DFT results

According to r²SCAN (on a learned potential's structure, coarse mesh), the C-doped Cu Σ13(510) grain boundary (configuration 2, tight substitutional site) has a segregation energy per defect of -1.05 eV and a boundary energy of 0.581 J/m².
According to r²SCAN, a (11-23) grain boundary in ruthenium with sulfur occupying interstice 2 and replacing the host atom at the compressed site has a segregation energy per defect of -1.73 eV, a boundary energy of -0.137 J/m², an excess volume of 1.11 Å and a specific resistance of 0.9379 fΩ m².
According to PET-MAD (a learned potential), a Σ7 twist (111) grain boundary in Cu with its roomy atom taken out, in a 2-fold cell has a segregation energy per defect of -0.471 eV, a boundary energy of 0.505 J/m² and an excess volume of 0.200 Å.
At the PET-MAD (a learned potential, grain ang: 18, relaxed ang: 12) level, a 2-fold supercell of the Σ5(310) GB in Cu containing S at interstitial position 1 shows a segregation energy per defect of -0.52 eV, a boundary energy of 0.747 J/m² and an excess volume of 0.571 Å.
According to PET-MAD (a learned potential), a Σ = 13 (510) molybdenum grain boundary with S in place of the tightly packed Mo atom has a segregation energy per defect of -1.84 eV, a boundary energy of 0.519 J/m² and an excess volume of 0.638 Å.
At the r²SCAN level, a (10-11) grain boundary in Ru with C in hole 1, in a 3-fold cell shows a segregation energy per defect of -0.51 eV, a boundary energy of 0.363 J/m², an excess volume of 0.183 Å and a specific resistance of 0.4658 fΩ m².
At the PET-MAD (a learned potential) level, a (10-11) grain boundary in ruthenium with oxygen occupying interstice 2 and replacing the host atom at the compressed site shows a segregation energy per defect of -1.48 eV, a boundary energy of -3.19 J/m² and an excess volume of 1.07 Å.
According to PET-MAD (a learned potential), a Σ5(210) grain boundary in Cu with O in hole 1 and O in hole 2 and O in hole 3, in a 2-fold cell has a segregation energy per defect of -0.866 eV, a boundary energy of -0.485 J/m² and an excess volume of 1.32 Å.